Q: What does binary-encounter-Bethe (BEB) theory on Hartree-Fock orbitals with an ωB97M-V threshold give for gaseous PMe2(tBu) (name: (tert-butyl)dimethylphosphine) (remark: not checked against measurements)?
A: The Maxwellian electron-impact ionization rate coefficient at Te = 2 eV is 6.6e-16 m³/s, the Maxwellian electron-impact ionization rate coefficient at Te = 3 eV is 4.5e-15 m³/s, the Maxwellian electron-impact ionization rate coefficient at Te = 5 eV is 2.7e-14 m³/s and the Maxwellian electron-impact ionization rate coefficient at Te = 10 eV is 1.4e-13 m³/s.

Q: What does binary-encounter-Bethe (BEB) theory on G0W0 levels//ωB97X-D3(BJ) give for gaseous Zn(allyl)2 (name: bis(allyl)zinc) (remark: not checked against measurements)?
A: The Maxwellian electron-impact ionization rate coefficient at Te = 2 eV is 7.6e-16 m³/s, the Maxwellian electron-impact ionization rate coefficient at Te = 3 eV is 5.1e-15 m³/s, the Maxwellian electron-impact ionization rate coefficient at Te = 5 eV is 2.9e-14 m³/s and the Maxwellian electron-impact ionization rate coefficient at Te = 10 eV is 1.4e-13 m³/s.

Q: What does binary-encounter-Bethe (BEB) theory on G0W0 levels//ωB97X-D3(BJ) give for gaseous FeI2(CO)4 (name: tetracarbonyldiiodoiron) (remark: not checked against measurements)?
A: The Maxwellian electron-impact ionization rate coefficient at Te = 2 eV is 1.2e-15 m³/s, the Maxwellian electron-impact ionization rate coefficient at Te = 3 eV is 7.8e-15 m³/s, the Maxwellian electron-impact ionization rate coefficient at Te = 5 eV is 4.2e-14 m³/s and the Maxwellian electron-impact ionization rate coefficient at Te = 10 eV is 1.9e-13 m³/s.

Task: estimate the binary-encounter-Bethe (BEB) theory on G0W0 levels//ωB97X-D3(BJ) result for gaseous ZnEt(NH2) (name: amido(ethyl)zinc) (remark: not checked against measurements).
Answer: Maxwellian electron-impact ionization rate coefficient at Te = 2 eV 3.6e-16 m³/s, Maxwellian electron-impact ionization rate coefficient at Te = 3 eV 2.7e-15 m³/s, Maxwellian electron-impact ionization rate coefficient at Te = 5 eV 1.6e-14 m³/s and Maxwellian electron-impact ionization rate coefficient at Te = 10 eV 8.2e-14 m³/s

Task: estimate the binary-encounter-Bethe (BEB) theory on G0W0 levels//ωB97X-D3(BJ) result for gaseous Ge(NCO)4 (name: tetrakis(isocyanato)germane) (remark: not checked against measurements).
Answer: Maxwellian electron-impact ionization rate coefficient at Te = 2 eV 1.7e-16 m³/s, Maxwellian electron-impact ionization rate coefficient at Te = 3 eV 1.9e-15 m³/s, Maxwellian electron-impact ionization rate coefficient at Te = 5 eV 1.6e-14 m³/s and Maxwellian electron-impact ionization rate coefficient at Te = 10 eV 1.1e-13 m³/s

Q: What does binary-encounter-Bethe (BEB) theory on G0W0 levels//ωB97X-D3(BJ) give for gaseous HfHCl3 (name: trichlorohydridohafnium) (remark: not checked against measurements)?
A: The Maxwellian electron-impact ionization rate coefficient at Te = 2 eV is 2.2e-16 m³/s, the Maxwellian electron-impact ionization rate coefficient at Te = 3 eV is 2.4e-15 m³/s, the Maxwellian electron-impact ionization rate coefficient at Te = 5 eV is 1.8e-14 m³/s and the Maxwellian electron-impact ionization rate coefficient at Te = 10 eV is 1e-13 m³/s.

Q: What does binary-encounter-Bethe (BEB) theory on G0W0 levels//ωB97X-D3(BJ) give for gaseous BMe2(OPh) (name: dimethyl(phenoxy)borane) (remark: not checked against measurements)?
A: The Maxwellian electron-impact ionization rate coefficient at Te = 2 eV is 6e-16 m³/s, the Maxwellian electron-impact ionization rate coefficient at Te = 3 eV is 4.7e-15 m³/s, the Maxwellian electron-impact ionization rate coefficient at Te = 5 eV is 3.1e-14 m³/s and the Maxwellian electron-impact ionization rate coefficient at Te = 10 eV is 1.6e-13 m³/s.

Q: What does binary-encounter-Bethe (BEB) theory on G0W0 levels//ωB97X-D3(BJ) give for gaseous Ti(O)H (name: hydridooxotitanium) (remark: not checked against measurements)?
A: The Maxwellian electron-impact ionization rate coefficient at Te = 2 eV is 3.5e-16 m³/s, the Maxwellian electron-impact ionization rate coefficient at Te = 3 eV is 2.4e-15 m³/s, the Maxwellian electron-impact ionization rate coefficient at Te = 5 eV is 1.3e-14 m³/s and the Maxwellian electron-impact ionization rate coefficient at Te = 10 eV is 5.5e-14 m³/s.

Q: What does binary-encounter-Bethe (BEB) theory on G0W0 levels//ωB97X-D3(BJ) give for gaseous SePhCl (name: chloro(phenyl)selenium) (remark: not checked against measurements)?
A: The Maxwellian electron-impact ionization rate coefficient at Te = 2 eV is 8.2e-16 m³/s, the Maxwellian electron-impact ionization rate coefficient at Te = 3 eV is 5.9e-15 m³/s, the Maxwellian electron-impact ionization rate coefficient at Te = 5 eV is 3.4e-14 m³/s and the Maxwellian electron-impact ionization rate coefficient at Te = 10 eV is 1.6e-13 m³/s.

Q: What does binary-encounter-Bethe (BEB) theory on G0W0 levels//ωB97X-D3(BJ) give for gaseous Cu(NH2) (name: amidocopper) (remark: not checked against measurements)?
A: The Maxwellian electron-impact ionization rate coefficient at Te = 2 eV is 3.4e-16 m³/s, the Maxwellian electron-impact ionization rate coefficient at Te = 3 eV is 2.1e-15 m³/s, the Maxwellian electron-impact ionization rate coefficient at Te = 5 eV is 1.1e-14 m³/s and the Maxwellian electron-impact ionization rate coefficient at Te = 10 eV is 5e-14 m³/s.

Task: estimate the binary-encounter-Bethe (BEB) theory on G0W0 levels//ωB97X-D3(BJ) result for gaseous LuI (name: lutetium monoiodide) (remark: not checked against measurements).
Answer: Maxwellian electron-impact ionization rate coefficient at Te = 2 eV 1.6e-15 m³/s, Maxwellian electron-impact ionization rate coefficient at Te = 3 eV 8e-15 m³/s, Maxwellian electron-impact ionization rate coefficient at Te = 5 eV 3.4e-14 m³/s and Maxwellian electron-impact ionization rate coefficient at Te = 10 eV 1.2e-13 m³/s

Task: estimate the binary-encounter-Bethe (BEB) theory on G0W0 levels//ωB97X-D3(BJ) result for gaseous BH(PH3) (name: hydrido(phosphine)boron) (remark: not checked against measurements).
Answer: Maxwellian electron-impact ionization rate coefficient at Te = 2 eV 7.8e-16 m³/s, Maxwellian electron-impact ionization rate coefficient at Te = 3 eV 4e-15 m³/s, Maxwellian electron-impact ionization rate coefficient at Te = 5 eV 1.8e-14 m³/s and Maxwellian electron-impact ionization rate coefficient at Te = 10 eV 7.2e-14 m³/s

Q: What does binary-encounter-Bethe (BEB) theory on Hartree-Fock orbitals with an ωB97M-V threshold give for gaseous Sc(NH2)(OiPr)2 (name: amidodiisopropoxoscandium) (remark: not checked against measurements)?
A: The Maxwellian electron-impact ionization rate coefficient at Te = 2 eV is 4.6e-16 m³/s, the Maxwellian electron-impact ionization rate coefficient at Te = 3 eV is 3.9e-15 m³/s, the Maxwellian electron-impact ionization rate coefficient at Te = 5 eV is 2.8e-14 m³/s and the Maxwellian electron-impact ionization rate coefficient at Te = 10 eV is 1.5e-13 m³/s.

Q: What does binary-encounter-Bethe (BEB) theory on G0W0 levels//ωB97X-D3(BJ) give for gaseous AuBr3 (name: gold tribromide) (remark: not checked against measurements)?
A: The Maxwellian electron-impact ionization rate coefficient at Te = 2 eV is 5.8e-16 m³/s, the Maxwellian electron-impact ionization rate coefficient at Te = 3 eV is 4.8e-15 m³/s, the Maxwellian electron-impact ionization rate coefficient at Te = 5 eV is 3e-14 m³/s and the Maxwellian electron-impact ionization rate coefficient at Te = 10 eV is 1.4e-13 m³/s.

Q: What does binary-encounter-Bethe (BEB) theory on G0W0 levels//ωB97X-D3(BJ) give for gaseous Hf(NMe2)3(OSiH3) (name: tris(dimethylamido)(siloxo)hafnium) (remark: not checked against measurements)?
A: The Maxwellian electron-impact ionization rate coefficient at Te = 2 eV is 1.3e-15 m³/s, the Maxwellian electron-impact ionization rate coefficient at Te = 3 eV is 9e-15 m³/s, the Maxwellian electron-impact ionization rate coefficient at Te = 5 eV is 5.3e-14 m³/s and the Maxwellian electron-impact ionization rate coefficient at Te = 10 eV is 2.6e-13 m³/s.

Task: estimate the binary-encounter-Bethe (BEB) theory on G0W0 levels//ωB97X-D3(BJ) result for gaseous AuMe3(PMe3) (name: trimethyl(trimethylphosphine)gold) (remark: not checked against measurements).
Answer: Maxwellian electron-impact ionization rate coefficient at Te = 2 eV 1.2e-15 m³/s, Maxwellian electron-impact ionization rate coefficient at Te = 3 eV 8.2e-15 m³/s, Maxwellian electron-impact ionization rate coefficient at Te = 5 eV 4.8e-14 m³/s and Maxwellian electron-impact ionization rate coefficient at Te = 10 eV 2.3e-13 m³/s